Computed values

According to PET-OMAD-S+D3(BJ) (machine-learned potential), trigonal Mg2SeBr2 (space group P-3m1) has an arithmetic mean of the Voigt and Reuss shear moduli of 19.62 GPa, an aggregate Young's modulus Y (VRH) of 49.34 GPa, a stiffness matrix element C11 of 84.30 GPa, a stiffness matrix element C12 of 23.57 GPa, a stiffness matrix element C13 of 15.04 GPa and a stiffness matrix element C33 of 45.31 GPa.

At the HSE06 level, Cd2Zn5S5Te2 (space group R3m) shows a cell volume per atom of 24.0 Å³ per atom.

According to r2SCAN, monoclinic Cu2Te2S (space group C2/m) has a D(E) averaged from about 0.2 eV below to about 0.2 eV above E_F of 0.431 states/eV per atom.

According to PBEsol, trigonal YLu5O9 (space group P31m) has a static dielectric constant κ of 20.5.